First-principles data

| crystal | functional | electron effective mass [m₀] |
|---|---|---|
| half-Heusler TaIrGe | DFT-r2SCAN | 0.28 |